Ru at the coincidence interface of Cu(111) with W(110), one solute atom per 1.11 nm², matched at 10:8 surface cells, rotated by 5.3°, W strained by -0.3% and -2.3% | DFT-r2SCAN (remark: not checked against measurements; an idealized interface, with no sites tried inside the W) | minimum segregation energy over all sites, relative to a substitutional site in bulk Cu (negative if bound): -1.02 eV